Compound; Symmetry; Functional; Result; experiment
SmNi4Sb; Cmmm; PBEsol; "density 9.38 g/cm^3; Fermi-level density of states 0.78 per eV per atom"; -
UFe2As2; I4/mmm; r2SCAN; "density 9.59 g/cm^3; energy above the convex hull of competing phases 64 meV atom⁻¹; atomization energy per atom 4.60 eV/atom; Fermi-level density of states 0.46 per eV per atom"; -
LaPtCuSn2; P4/nmm; r2SCAN; "density 9.52 g/cm^3; energy above the convex hull of competing phases 1 meV atom⁻¹; atomization energy per atom 4.77 eV/atom; Fermi-level density of states 0.39 per eV per atom"; -
α-Mg2P2O7; -; r2SCAN; "density 3.09 g/cm^3; energy above the convex hull of competing phases -24 meV atom⁻¹; atomization energy per atom 5.51 eV/atom"; density = 3.06 g/cm³ (monoclinic)
YCuC; P4_2/mmc; r2SCAN; "density 5.76 g/cm^3; energy above the convex hull of competing phases 96 meV atom⁻¹; atomization energy per atom 5.48 eV/atom; Fermi-level density of states 0.13 per eV per atom"; -
CsTiPt5Pb2; P4/mmm; r2SCAN+rVV10; "density 12.87 g/cm^3; energy above the convex hull of competing phases -49 meV atom⁻¹; atomization energy per atom 5.36 eV/atom; Fermi-level density of states 0.38 per eV per atom"; -
BaLaBi; I4/mmm; PBE; "density 6.65 g/cm^3; energy above the convex hull of competing phases 18 meV atom⁻¹; atomization energy per atom 3.66 eV/atom; Fermi-level density of states 1.21 per eV per atom"; -
Li3AlSe3; P1; r2SCAN+rVV10; "density 3.27 g/cm^3; atomization energy per atom 3.67 eV/atom"; -
YZn2; Imma; PBEsol; "density 6.36 g/cm^3; Fermi-level density of states 0.64 per eV per atom"; -
HoIrSi; Pnma; r2SCAN; "density 12.10 g/cm^3; energy above the convex hull of competing phases -40 meV atom⁻¹; Fermi-level density of states 0.33 per eV per atom"; -
NbPt2; Immm; PBE; "density 16.61 g/cm^3; energy above the convex hull of competing phases -49 meV atom⁻¹; atomization energy per atom 6.74 eV/atom; Fermi-level density of states 0.58 per eV per atom"; -
WIr2; C2/m; r2SCAN; "density 21.48 g/cm^3; atomization energy per atom 7.71 eV/atom; Fermi-level density of states 0.548 per eV per atom"; -